Simulation summary

bare silicon (001) wafer surface, 2×1 reconstructed, reaction P(SiH3)3(g) → P(SiH3)2* + SiH3* (dissociative adsorption; the two halves go to the two atoms of one dimer) at whichever two nearby dimer atoms give the lowest path (bare Si and bare Si), 2.36 nm² surface cell by r2SCAN+rVV10 → length of the new P-Si bond in the product 2.28 Å, length of the new Si-Si bond in the product 2.34 Å